Computed values

zircon-type ZrSiO$_{4}$, substitutional Br on the O site
functional: DFT-HSE06
remark: the host's gap may be too narrow; this method missed its lab check
trap level E$_{t}$ − E$_{v}$ (+/-): 4.90 eV
trap depth E$_{c}$ − E$_{t}$ (+/-): 1.55 eV

vacancy–impurity complex Sn_B–V_N in 2D h-BN (free-standing monolayer)
functional: DFT-HSE06
remark: such values missed their lab check
trap level E$_{t}$ − E$_{v}$ (+/0): 0.35 eV
ε(+1/0) vs. vacuum: -6.22 eV
trap level E$_{t}$ − E$_{v}$ (0/-): 4.64 eV
ε(0/-1) vs. vacuum: -1.93 eV

interstitial W inside the layer in free-standing monolayer WSe2 (2H) under 2% biaxial tension
functional: DFT-HSE06
remark: the same atoms are lower as another defect; a charge is only barely stable; such values missed their lab check
trap level E$_{t}$ − E$_{v}$ (0/-): 1.72 eV
trap depth E$_{c}$ − E$_{t}$ (0/-): 0.07 eV
ε(0/-1) vs. vacuum: -3.84 eV

4H-SiC, substitutional Cl on the C site, C(h) site, total magnetization 1 μ_B (q = +2) and 0 μ_B (q = +1)
functional: DFT-HSE06
remark: the spin is unsure
trap level E$_{t}$ − E$_{v}$ (2+/+): 2.21 eV
trap depth E$_{c}$ − E$_{t}$ (2+/+): 0.94 eV

interstitial H inside the layer in free-standing monolayer 2H-MoS2
functional: DFT-HSE06
remark: the same atoms are lower as another defect; such values missed their lab check
trap level E$_{t}$ − E$_{v}$ (+/0): 1.48 eV
trap depth E$_{c}$ − E$_{t}$ (+/0): 0.74 eV
ε(+1/0) vs. vacuum: -4.90 eV

Br_Se in free-standing monolayer 1T-PtSe$_{2}$
functional: dielectric-dependent range-separated hybrid r2SCAN
remark: such values missed their lab check
trap level E$_{t}$ − E$_{v}$ (+/0): 1.21 eV
trap depth E$_{c}$ − E$_{t}$ (+/0): 1.26 eV
ε(+1/0) vs. vacuum: -5.23 eV
trap level E$_{t}$ − E$_{v}$ (0/-): 2.11 eV
trap depth E$_{c}$ − E$_{t}$ (0/-): 0.36 eV
ε(0/-1) vs. vacuum: -4.33 eV

GeAsSe (#52), substitutional F on the Se site
functional: DD-RSH-CAM
remark: a charge may not be stable; this method missed its lab check
trap level E$_{t}$ − E$_{v}$ (+/0): 1.30 eV
trap depth E$_{c}$ − E$_{t}$ (+/0): 1.18 eV
trap level E$_{t}$ − E$_{v}$ (0/-): 1.44 eV
trap depth E$_{c}$ − E$_{t}$ (0/-): 1.04 eV

corundum (Al$_{2}$O$_{3}$), substitutional Ir on the Al site, M$_{tot}$ = 2 μ_B at q = -2, M$_{tot}$ = 1 μ_B at q = -3
functional: DFT-r2SCAN
remark: one charge is never the lowest (negative U); the spin is unsure; this method missed its lab check
trap level E$_{t}$ − E$_{v}$ (2-/3-): 6.12 eV
trap depth E$_{c}$ − E$_{t}$ (2-/3-): 1.03 eV

α-quartz GeO$_{2}$, substitutional Fe on the Ge site
functional: DD-RSH-CAM
remark: less sure for a partly filled d or f shell; the host's gap may be too wide; this method missed its lab check
trap level E$_{t}$ − E$_{v}$ (+/0): 2.63 eV
trap depth E$_{c}$ − E$_{t}$ (+/0): 6.04 eV
trap level E$_{t}$ − E$_{v}$ (0/-): 3.56 eV
trap depth E$_{c}$ − E$_{t}$ (0/-): 5.10 eV

HfSiO4 (I41/amd), Mo on Hf's site
functional: DD-RSH-CAM
remark: less sure for a partly filled d or f shell
trap level E$_{t}$ − E$_{v}$ (2+/+): 2.21 eV
trap depth E$_{c}$ − E$_{t}$ (2+/+): 6.65 eV
trap level E$_{t}$ − E$_{v}$ (+/0): 3.59 eV
trap depth E$_{c}$ − E$_{t}$ (+/0): 5.28 eV
trap level E$_{t}$ − E$_{v}$ (0/-): 5.04 eV
trap depth E$_{c}$ − E$_{t}$ (0/-): 3.82 eV

alpha-quartz SiO$_{2}$, substitutional Pt on the Si site
functional: G0W0 from r2SCAN + r2SCAN relaxation energies
remark: spin-orbit coupling matters here, and is left out; less sure for a partly filled d or f shell; the host's gap may be too narrow; not converged with the cell's size; not checked against measurements
trap level E$_{t}$ − E$_{v}$ (-/2-): 6.57 eV

CuAu-I ordered InGaAs2 (P-4m2), vacancy of In, an ordered alloy, in its lowest form at each charge
functional: DFT-HSE06
remark: not checked against measurements
trap level E$_{t}$ − E$_{v}$ (0/-): 0.09 eV
d(E$_{T}$ − E$_{V}$)/dp, 0/-1 level: -58 meV/GPa
pressure coefficient of the energy separation from the (0/-1) level up to the CBM: 162 meV/GPa